DFT results

According to r²SCAN, Mg2N8Ti5 in C2/m has a formation energy of -1.52 eV per atom.
At the r2SCAN+rVV10 level, Pt2I3Cl in P21/c shows a formation energy of -0.25 eV per atom.
According to r2SCAN+rVV10, I2OPo in P21/m has a mean atomic volume of 31.8 Å³ per atom.
According to the study of doping limits (r2SCAN+rVV10, against HSE06's band edges), ordered Ba0.5Sr0.5Te in R-3m has a p-type doping limit above the VBM of -0.69 eV, a CBM energy minus n-type Fermi-level pinning energy of -1.47 eV and a higher of the two doping limits, each measured into the gap from its band edge of -0.69 eV.
At the rev-vdW-DF2 level, ordered GaSe0.5S0.5 in R3m shows a formation energy of -0.61 eV per atom.
In experiments on NiSi2 (Fm-3m), the formation enthalpy is -94.2 kJ/mol, or -0.325 eV/atom (298 K). At the r2SCAN+rVV10 level, fluorite-type nickel disilicide shows a formation energy of -0.36 eV per atom.
According to r²SCAN, a GeLaPd(110) slab in I41md has a specific surface energy of 1.09 J/m2.
At the rev-vdW-DF2 level, I16Pb7Pt in P-1 (nonmagnetic calculation) shows a mean atomic volume of 41.8 Å³ per atom.
According to VASP (PBEsol), niobium-doped MoS2 with a dopant concentration of 10^20.67 cm⁻³, grown at 1100 °C and anion share 0.95 has a log10 of the hole concentration in cm⁻³ of 20.67 and a supersaturation (μ − μ_sat) of -0.244 eV.
According to r²SCAN, a L10 CdPd(102) slab has a specific surface energy of 1.32 J/m2.
At the rev-vdW-DF2 level, Ca2Ti2O5Cl2 in I4/mmm shows a formation energy of -3.12 eV per atom.
According to VASP (PBEsol with hybrid band edges), ZnTe–CdTe mixed crystal with 10% CdTe and As impurities at a density of 10^20.1 cm⁻³ (growth conditions: 600 °C, anion share 0.1) has a log10 of the hole concentration in cm⁻³ of 19.70, an acceptor ionization energy of 0.0519 eV, a log10 of the compensating charge concentration in cm⁻³ of 19.81 and a supersaturation (μ − μ_sat) of 0.457 eV.
According to B3LYP-D3(BJ), GeH2(OMe)(NH2), 200 °C has a saddle-point energy on oxide of 0.17 eV and a ΔE of reaction on oxide of -0.49 eV.
According to r²SCAN, an In2LiPt(111) slab in Fm-3m has a specific surface energy of 0.77 J/m2.
At the VASP (PBEsol with hybrid band edges) level, a solid solution of 40 mol% BAs in BP, Be-doped at a level of 10^19.43 cm⁻³, grown under hydrogen (10^−3 bar, 900 °C, anion share 0) and thermally annealed at 575 °C shows a log10 of the hole concentration in cm⁻³ of 19.43, an acceptor ionization energy of 0.0665 eV, a log10 of the compensating charge concentration in cm⁻³ of 16.06 and a supersaturation (μ − μ_sat) of 0.345 eV.
At the LDA level, Li3NaO4Si in P1 shows a net magnetic moment μ of 0.00 μB per atom.